DFT results

We ran r²SCAN on Sr(BF4)(PF6) (space group P-62m) and found that its nearest-neighbour B–F distance is 1.40 Å, its nearest-neighbour P–F distance is 1.58 Å and its nearest-neighbour Sr–F distance is 2.44 Å.

We ran r²SCAN on FeRh2Pt (space group Pmm2) and found that its nearest-neighbour Fe–Rh distance is 2.63 Å, its minimum Rh–Rh interatomic distance is 2.65 Å and its nearest-neighbour Fe–Pt distance is 2.68 Å.

We ran r²SCAN on Ca3Pd2Ag (space group P4/mmm) and found that its nearest-neighbour Ca–Pd distance is 3.03 Å and its nearest-neighbour Ca–Ag distance is 3.18 Å.

We ran r²SCAN on Sc4RuPd (space group P4/mmm) and found that its nearest-neighbour Sc–Ru distance is 2.77 Å and its nearest-neighbour Sc–Pd distance is 2.83 Å.